First-principles data

* GdOBr (P4/nmm): r2SCAN+rVV10 shear modulus 30 GPa, Young's modulus 72 GPa
* Pb2HfO4 (Pbam), (100) surface: DFT (r2SCAN) surface energy 0.37 J/m2